Within revPBE+D3(BJ), orthorhombic SrSnO3 (space group Pnma) (-1% uniaxial strain along [010]) is found to have a hole effective mass (harmonic mean over directions) of 2.150 m_e.